Crystal, Symmetry, Functional, Result, observed
lanthanum nickel chromium oxide La2NiCrO6, "P6_3/mmc, hexagonal", r2SCAN+rVV10, ρ 6.63 g/cm3; cohesive energy per atom 5.89 eV per atom; density of states at the Fermi level 0.157 per eV per atom, -
Ge4SbAsTe4, "R-3m, rhombohedral", r2SCAN+rVV10, ρ 6.39 g/cm3; ΔE vs. competing phases 96 meV per atom; cohesive energy per atom 3.19 eV per atom; density of states at the Fermi level 0.04 per eV per atom, -
Ba3CuBeO5, P21/m, DFT (r2SCAN), ρ 5.21 g/cm3; ΔE vs. competing phases 62 meV per atom; cohesive energy per atom 5.21 eV per atom, -
manganese dioxide (MnO2), "P-3m1, trigonal", DFT (PBE), ρ 5.11 g/cm3; ΔE vs. competing phases 66 meV per atom; cohesive energy per atom 4.99 eV per atom, "MnO2 (phase not stated): cohesive energy = 4.4881 eV per atom (298.15 K, atomisation enthalpy at 298 K); MnO2 (pyrolusite, P42/mnm): density = 5.06 g/cm³ (single crystal)"